Calculated properties

IrCoNi2Si4 (space group Pm), +2.4% biaxial strain in the (001) plane, other dimensions held; PET-MAD-S 1.6 (machine-learned potential); energy relative to the unstrained cell 17.51 meV/atom; mean in-plane stress, positive in tension 8.905 GPa
BiSb3SeTe5 (space group No. 8), +2.4% (100) biaxial strain; MACE-MPA-0+D3(BJ) (machine-learned potential); energy relative to the unstrained cell 5.803 meV/atom; mean in-plane stress, positive in tension 1.200 GPa
Cd4Hg2STe5 (space group No. 156), [0001] axis strained uniaxially by -1%; Stillinger-Weber (force field); energy relative to the unstrained cell 0.597 meV/atom; uniaxial stress, positive in tension -0.593 GPa
SnPtS4 (space group No. 10), +2% (100) biaxial strain; PBE+D3(BJ); energy relative to the unstrained cell 8.318 meV/atom; mean in-plane stress, positive in tension 3.308 GPa
ordered Sn0.5Si0.5S0.5Se1.5, 2D slab, under an in-plane biaxial strain of +2.4%; MACE-MPA-0 (machine-learned potential); energy relative to the unstrained cell 12.74 meV/atom; mean in-plane stress, positive in tension 2.083 N/m
NaBiS2 (space group No. 141), +2% (001) biaxial strain; PET-MAD-S 1.6 (machine-learned potential); energy relative to the unstrained cell 8.415 meV/atom; mean in-plane stress, positive in tension 2.739 GPa
NaSnP (space group No. 186), +3% biaxial (10-10) strain at constant perpendicular cell length; PBE; energy relative to the unstrained cell 9.552 meV/atom; mean in-plane stress, positive in tension 1.796 GPa
rutile (TiO2), -1.5% (100) biaxial strain; optB86b-vdW; energy relative to the unstrained cell 4.483 meV/atom; mean in-plane stress, positive in tension -4.436 GPa
ordered Cd0.5Zn0.5S (space group No. 156), [1-100] axis strained uniaxially by +0.75%; Stillinger-Weber (force field); energy relative to the unstrained cell 0.430 meV/atom; uniaxial stress, positive in tension 0.829 GPa
InAl2N3 (space group No. 156), [11-20] axis strained uniaxially by +1%; PET-OMat-S (machine-learned potential); energy relative to the unstrained cell 0.921 meV/atom; uniaxial stress, positive in tension 2.323 GPa
TiSnS4, 2D slab, +3% uniaxial strain along the shortest lattice vector, other dimensions fixed; MACE-MPA-0 (machine-learned potential); energy relative to the unstrained cell 7.851 meV/atom; uniaxial stress, positive in tension 2.179 N/m
wurtzite MgO (space group P63mc), +3% biaxial strain in the (11-20) plane, other dimensions held; PBEsol; energy relative to the unstrained cell 15.55 meV/atom; mean in-plane stress, positive in tension 6.919 GPa
HfSSe (space group P3m1), -1.2% biaxial strain in the (0001) plane; optB88-vdW; energy relative to the unstrained cell 3.407 meV/atom; mean in-plane stress, positive in tension -1.891 GPa
Fe5Co4Pt2Ni3 (space group No. 99), [001] axis strained by +3%, remaining dimensions unchanged; PBE (remark: doubtful); energy relative to the unstrained cell 7.210 meV/atom
ordered PbS0.2Se0.4Te0.4 (space group No. 160), +2.4% (0001) biaxial strain; PBEsol; energy relative to the unstrained cell 7.121 meV/atom; mean in-plane stress, positive in tension 1.585 GPa
MnP-type PtGe, -3.6% (001) biaxial strain; MACE-MPA-0 (machine-learned potential); energy relative to the unstrained cell 28.27 meV/atom; mean in-plane stress, positive in tension -7.656 GPa
La4ZrSi2O12 (space group No. 148), -2.4% biaxial (0001) strain at constant perpendicular cell length; PBEsol; energy relative to the unstrained cell 19.80 meV/atom; mean in-plane stress, positive in tension -11.45 GPa
B2 RbBr, [110] axis strained by +2.25%, remaining dimensions unchanged; r²SCAN; energy relative to the unstrained cell 1.450 meV/atom; uniaxial stress, positive in tension 0.604 GPa
InAlP2 (space group P-4m2), +1.6% biaxial strain in the (001) plane; LDA; energy relative to the unstrained cell 3.793 meV/atom; mean in-plane stress, positive in tension 1.681 GPa
fluorite-type CoSi2 (space group No. 225), -1.5% biaxial (111) strain at constant perpendicular cell length; SevenNet-l3i5 (machine-learned potential); energy relative to the unstrained cell 7.561 meV/atom; mean in-plane stress, positive in tension -6.501 GPa
HgBr2 (space group No. 137), -3% biaxial (001) strain at constant perpendicular cell length; rev-vdW-DF2; energy relative to the unstrained cell 8.151 meV/atom; mean in-plane stress, positive in tension -1.315 GPa
C15 NbCo2, +2% biaxial (001) strain at constant perpendicular cell length; PBE (remark: doubtful); energy relative to the unstrained cell 15.29 meV/atom
PrYAl4 (space group No. 216), -1% (001) biaxial strain; MACE-MPA-0 (machine-learned potential); energy relative to the unstrained cell 2.007 meV/atom; mean in-plane stress, positive in tension -1.550 GPa
tetragonal EuTiO3, +2.4% biaxial (001) strain at constant perpendicular cell length; MACE-MPA-0 (machine-learned potential); energy relative to the unstrained cell 15.68 meV/atom; mean in-plane stress, positive in tension 8.120 GPa